ordered Sn0.25Si0.75 (space group Pmma, orthorhombic), uniaxial [010] strain of +3%
functional: GGA-PBE
distance from Si to its farthest first-shell neighbor: 2.595 Å
average transverse strain: -0.881 %

HgCd2Se3 (space group I-4m2, tetragonal)
functional: HSE
calculated band-gap energy: 0.9 eV